First-principles data

Within DFT-HSE06, SrS3 (space group Aea2) (+1.2% biaxial strain in the (001) plane) is found to have a longest Sr bond length in the first coordination shell of 3.546 Å and a strain perpendicular to the (001) plane of -1.195 %. Within DFT-r2SCAN, BaSrCuP₂ (space group Cmc2₁, No. 36) ((001)-plane biaxial strain: +2%) is found to have a longest Sr bond length in the first coordination shell of 3.436 Å and a strain perpendicular to the (001) plane of -2.526 %. Sr2HfPtO6 (space group C2/m) (at 5 GPa) was studied in DFT-HSE06, where its longest Sr bond length in the first coordination shell equals 3.153 Å and its ΔV/V_0 equals -2.512 %. strontium pyrotantalate (Sr₂Ta₂O₇) (space group Cmc2₁, No. 36) ((001)-plane biaxial strain: +2%) was studied in DFT-r2SCAN, where its longest Sr bond length in the first coordination shell equals 2.927 Å and its strain perpendicular to the (001) plane equals -1.314 %.